First-principles data

r2SCAN+rVV10 predicts that a gain peak (mostly the umbrella of CH3 bonded to C) in the infrared difference spectrum (after less before, reacting groups only, field normal to the surface, 20 cm-1 line width) of the step Hf(NEtMe)4 → Hf(NEtMe)3* + NEtMe* on bare Si(100), with buckled dimers (p(2×2)) (1.2 nm² cell) (remark: the product may have lower forms) has a harmonic frequency of 1388 cm-1. PBEsol predicts that the band of the antisymmetric deformation of CH3 bonded to C (2 modes per cell) at the reacting site after the step O-H* + Si(nPr)(OMe)3 → O-Si(nPr)(OMe)2* + MeOH on amorphous SiO2 surface carrying 4.1 × 10¹⁴ OH/cm² (lateral cell size 1.5 nm²) (remark: such values missed their lab check in r2SCAN+rVV10; one small patch, and a learned potential made the glass; the product may have lower forms) has an intensity-weighted band center in the harmonic approximation of 1424 cm-1.